Calculated properties

Task: estimate the PBEsol result for Ca substituting for Sb in Cu3SbSe4 [I-42m] (1 in 4).
Answer: DOS near E_F (about ±0.4 eV) 0.522 states/eV per atom

Task: estimate the PBEsol result for a neutral vacancy on the Fe sublattice (V_Fe) (14-fold site) in Fe6Al2B (iron aluminum boride) [P-62m] (27 atoms per supercell).
Answer: DOS near E_F (about ±0.4 eV) 0.750 states/eV per atom, spin polarisation of the electronic states near the Fermi level -30.38 %, total spin moment m_s of the cell 34.15 Bohr magnetons and largest atomic spin magnetic moment 2.248 Bohr magnetons

Q: What does r²SCAN+SOC give for LaIr2CoAl4 intermetallic [R-3m]?
A: The DOS near E_F (about ±0.4 eV) is 0.404 states/eV per atom.

Task: estimate the PBEsol result for substitutional Au on the Ni site (Au_Ni) (next to 4 Fe and 8 Ni) in FeCo2Ni2 intermetallic [I4mm] (25% Au doping).
Answer: DOS near E_F (about ±0.4 eV) 1.010 states/eV per atom, spin polarisation of the electronic states near the Fermi level -50.51 %, total spin moment m_s of the cell 13.33 Bohr magnetons and largest atomic spin magnetic moment 2.624 Bohr magnetons

Task: estimate the r²SCAN+D3(BJ)-ATM result for Hf3PtS4Te4 [P2/m].
Answer: DOS near E_F (about ±0.4 eV) 0.249 states/eV per atom

Task: estimate the HSE06 result for neutral interstitial Ca (Ca_i) in CaMgCu2P2 (calcium magnesium copper phosphide) [P-3m1] (24 atoms per supercell).
Answer: DOS near E_F (about ±0.4 eV) 0.203 states/eV per atom

Q: What does r2SCAN give for LaAuSi [P-6m2]?
A: The DOS near E_F (about ±0.4 eV) is 0.570 states/eV per atom.

Task: estimate the vdW-DF2 result for Bi substituting for Se in NbSn4S8Se2 [P-3m1] (1 in 6) (remark: doubtful: the cells may differ in a second way, such as a distortion that only some of them made, so their differences needn't come from the stated change).
Answer: DOS near E_F (about ±0.4 eV) 0.204 states/eV per atom

Task: estimate the rev-vdW-DF2 result for La2Zn3Al6 intermetallic [P31m].
Answer: DOS near E_F (about ±0.4 eV) 0.294 states/eV per atom

Q: What does LDA give for neutral antisite Te on the Si sublattice (Te_Si) in Y4SiPTe2 [P2/m] (32 atoms per supercell)?
A: The DOS near E_F (about ±0.4 eV) is 0.331 states/eV per atom.

Task: estimate the r²SCAN+rVV10 result for substitutional Au on the Zn site (Au_Zn) in TaNiCuZn intermetallic [F-43m] (sublattice concentration 1/8).
Answer: DOS near E_F (about ±0.4 eV) 0.454 states/eV per atom

Q: What does rev-vdW-DF2 give for Se substituting for S (site 5 of 6) in ZrNbSnS6 [P3m1] (1 in 24)?
A: The DOS near E_F (about ±0.4 eV) is 0.274 states/eV per atom.

Q: What does HSEsol give for neutral antisite In on the Ir sublattice (In_Ir) in Ir2Ni4In2C (iridium nickel indium carbide) [P4/mmm] (36 atoms per supercell)?
A: The DOS near E_F (about ±0.4 eV) is 0.283 states/eV per atom.

Task: estimate the HSE06 result for TaNbMoRh [F-43m].
Answer: DOS near E_F (about ±0.4 eV) 0.733 states/eV per atom

Q: What does r²SCAN+rVV10 give for a neutral vacancy on the S sublattice (V_S) (site 4 of 4) in MnS2 (manganese disulfide) [Pm] (24 atoms per supercell)?
A: The DOS near E_F (about ±0.4 eV) is 0.184 states/eV per atom, the spin polarisation of the electronic states near the Fermi level is 21.56 %, the total spin moment m_s of the cell is 0.483 Bohr magnetons and the largest atomic spin magnetic moment is 3.321 Bohr magnetons.

Task: estimate the r²SCAN+SOC result for Hf substituting for Zr (13-fold site) in Zr6CoIn2 [P-62m] (1 in 18).
Answer: DOS near E_F (about ±0.4 eV) 1.060 states/eV per atom